First-principles data

compound; case; theory; remark; film energy relative to the polar orthorhombic phase (Pca2_1) film [meV per formula unit]
non-polar orthorhombic (Pbcn) HfO2 with Ce on 6.25% of the cation sites; clamped to the polar phase's (001) plane at +2% biaxial strain, in its own lowest orientation, one quasi-random Hf30Ce2O64 cell; HSE06 on r²SCAN+rVV10 geometries; not checked against measurements; 48.8
orthorhombic HfO2 (space group Pbca, antipolar); epitaxial constraint: polar phase (011), biaxial strain 0%, orientation chosen by lowest energy for this phase; HSE06 on r²SCAN+rVV10 geometries; not checked against measurements; -13.9
Si-doped polar orthorhombic HfO2 (Pca2₁) with Si on 6.25% of cation sites; εxx = εyy = -2% referred to the polar phase's (111) plane, this phase's own lowest-energy orientation, one SQS realization, Hf30Si2O64; r²SCAN+rVV10; not checked against measurements; -0.8
monoclinic (P21/c) Hf0.5Zr0.5O2 with Sc on 6.25% of the cation sites and compensating vacancies on 1.56% of the O sites; clamped to the polar phase's (001) plane at -3% biaxial strain, in its own lowest orientation, one quasi-random Hf15Zr15Sc2O63 cell; GGA-PBEsol; not checked against measurements; -42.9
polar orthorhombic (Pca21) Hf0.5Zr0.5O2 with Ca on 3.12% of the cation sites and compensating vacancies on 1.56% of the O sites; clamped to the polar phase's (001) plane at 0% biaxial strain, in its own lowest orientation, one quasi-random Zr16Hf15CaO63 cell; LDA; not checked against measurements; 0.0
Al-doped m-HfO2 (P21/c), 6.25 cat% Al, with 1.56% compensating O vacancies; εxx = εyy = 0% referred to the polar phase's (001) plane, this phase's own lowest-energy orientation, one SQS realization, Hf30Al2O63; r²SCAN+rVV10; not checked against measurements; -30.8
Ti-doped polar orthorhombic ZrO2 (Pca2₁) with Ti on 6.25% of cation sites; εxx = εyy = -1% referred to the polar phase's (111) plane, this phase's own lowest-energy orientation, one SQS realization, Zr30Ti2O64; LDA; not checked against measurements; 0.0
Ce-doped polar orthorhombic Hf0.5Zr0.5O2 (Pca2₁) with Ce on 6.25% of cation sites; εxx = εyy = +1% referred to the polar phase's (001) plane, this phase's own lowest-energy orientation, one SQS realization, Hf15Zr15Ce2O64; r²SCAN+rVV10; not checked against measurements; -4.5
HfO2 (polar orthorhombic Pca2₁) doped with Sr on 3.12% of the cation sublattice and charge-balanced by vacancies on 1.56% of O sites; εxx = εyy = +1% referred to the polar phase's (001) plane, this phase's own lowest-energy orientation, one SQS realization, Hf31SrO63; LDA; not checked against measurements; -5.6
aluminum-doped ZrO2, antipolar orthorhombic phase (Pbca), 6.25% of cation sites doped, 1.56% of oxygen sites vacant as compensation; εxx = εyy = +1% referred to the polar phase's (001) plane, this phase's own lowest-energy orientation, one SQS realization, Zr30Al2O63; r²SCAN+rVV10; not checked against measurements; 8.1
antipolar orthorhombic (Pbca) Hf0.5Zr0.5O2 with Si on 6.25% of the cation sites; clamped to the polar phase's (111) plane at -1% biaxial strain, in its own lowest orientation, one quasi-random Hf15Zr15Si2O64 cell; LDA; not checked against measurements; 6.9
gadolinium-doped ZrO2, antipolar orthorhombic phase (Pbca), 6.25% of cation sites doped, 1.56% of oxygen sites vacant as compensation; εxx = εyy = +1% referred to the polar phase's (111) plane, this phase's own lowest-energy orientation, one SQS realization, Zr30Gd2O63; r²SCAN+rVV10; not checked against measurements; -7.4
magnesium-doped Hf0.5Zr0.5O2, antipolar orthorhombic phase (Pbca), 3.12% of cation sites doped, 1.56% of oxygen sites vacant as compensation; εxx = εyy = -3% referred to the polar phase's (001) plane, this phase's own lowest-energy orientation, one SQS realization, Zr16Hf15MgO63; GGA-PBEsol; not checked against measurements; -80.8
yttrium-doped ZrO2, antipolar orthorhombic phase (Pbca), 6.25% of cation sites doped, 1.56% of oxygen sites vacant as compensation; εxx = εyy = -3% referred to the polar phase's (001) plane, this phase's own lowest-energy orientation, one SQS realization, Zr30Y2O63; LDA; not checked against measurements; -80.8
antipolar orthorhombic (Pbca) HfO2 with Ca on 3.12% of the cation sites and compensating vacancies on 1.56% of the O sites; clamped to the polar phase's (001) plane at -3% biaxial strain, in its own lowest orientation, one quasi-random Hf31CaO63 cell; r²SCAN+rVV10; not checked against measurements; -93.2
Ba-doped m-HfO2 (P21/c), 3.12 cat% Ba, with 1.56% compensating O vacancies; εxx = εyy = +3% referred to the polar phase's (111) plane, this phase's own lowest-energy orientation, one SQS realization, Hf31BaO63; r²SCAN+rVV10; not checked against measurements; -45.7